First-principles data

LC-ωPBE-D3(BJ)/SMD//B3LYP-D4 gives the breaking of the Ge–H bond in GeH3-H by aqueous NH2O⁻ (reactants plus 3 explicit H2O, etchant conc. 1 M, direct non-adduct route) (remark: this method missed its lab check) a ΔGRC relative to isolated reactants (T = 25 °C) of 22.9 kJ mol⁻¹, a Gibbs energy with respect to the infinitely separated reactants of the intermediate with the bond cleaved and a new group attached to the centre at 25 °C of 121.0 kJ mol⁻¹, a Gibbs free energy change from the isolated reactants to the second transition state (hydrogen transfer) at 25 °C of 124.9 kJ mol⁻¹ and a free energy of the product complex with respect to the isolated reactants at 25 °C of 24.1 kJ mol⁻¹. optB86b-vdW on r²SCAN geometries gives Os migration by the vacancy mechanism in IrO2 (P42/mnm) (on Ir's site, paired with a vacancy of Ir) (remark: the same calculation in r2SCAN missed its lab check) a diffusion activation energy at constant vacancy concentration of 4.51 eV. r²SCAN+rVV10 gives the etch step (*GeF)(*Si)2SiF + F2(g) → (*GeF)(*Si)SiF2 + *SiF (F2 breaking the Si-Si back bond) on Si0.5Ge0.5(100)-(2×1), with one F on each dimer atom (at the Si that starts bonded to F at 1.59, Si at 2.35, Si at 2.35 and Ge at 2.47 Å, whose 2.35 Å bond breaks, 1.22 nm² cell) (remark: one random arrangement of the alloy) an outward dipole difference per cell, μ_final − μ_initial, between the surfaces after and before the step, with any gaseous product desorbed of -0.03 e Å. rev-vdW-DF2 gives HCOOH* → COOH* + H* on Ru(0001) precovered with 2.9 PF3/nm² (surface cell area 1.02 nm²) (remark: this method missed its lab check on clean surfaces' barriers) a reaction barrier measured from the adsorbed reactant of 0.35 eV, a reverse Ea relative to isolated adsorbed products of 0.97 eV and a ΔEa,app (covered − clean), with gas-phase reference states of 0.01 eV. LAK with a full core hole on r²SCAN geometries gives an O atom (neighbours Ga at 1.89 Å (which has 4 O), In at 2.11 Å (5 O), Ga at 2.16 Å (5 O), In at 2.21 Å (6 O)) in a-In–Ga–Zn–O with cation ratio In:Ga:Zn = 1:4:1 (defect-free quenched configuration #2, spectral broadening 1 eV, measured ZnO peak used as the energy calibration standard) (remark: such values missed their lab check; a learned potential made the glass) an onset energy of the oxygen K-edge NEXAFS spectrum at the 0.25 Mb level of 532.31 eV, an E_centroid (O K-edge XAS, 528–548 eV) of 538.73 eV, a 1st peak energy in O K-XANES (of 4 peaks) of 534.6 eV, an energy of the 2nd of 4 peaks in the O K-edge XANES of 537.1 eV, an O K-edge absorption peak energy (3rd of 4 peaks) of 540.5 eV and a location of the 4th of 4 maxima in the O K-edge absorption cross-section of 546.7 eV. r²SCAN+rVV10 gives phenylamine on clean ZrN(100) (non-dissociative adsorption, θ = 0.73 nm⁻²) a surface preparation energy (distortion to the adsorption geometry) of 0.22 eV, a molecular deformation energy on adsorption of 0.10 eV, a ΔE_int of the deformed adsorbate and slab of -2.00 eV and a non-local van der Waals contribution to the adsorption energy of -0.61 eV. PBEsol on HSE06 geometries predicts that the complex formed by a S substitutional on O and a Ti substitutional on Hf (S_O–Ti_Hf) in monoclinic hafnium(IV) oxide (No. 14) (charge +1, spin 1/2, on the O site with 3 Hf at a mean 2.08 Å, about C1 symmetry, nucleus: Ti with 6 O at 1.87 to 2.45 Å and 1 S at 2.32 Å, part of the defect, 2.32 Å from the atom with the most spin) (remark: this charge is never the stable one) has a net spin within the atom's Voronoi cell of 0.013 electrons. BEEF-vdW on rev-vdW-DF2 geometries gives an ordered monolayer of the sulfonic acid C18H38O3S (R-SO3H → RSO3* + ½ H2, R = octadecyl) on clean iridium (111) surface (5.24 molecules/nm², 1 per cell) (remark: not checked against measurements) a substrate workfunction (WF) before SAM deposition of 5.72 eV.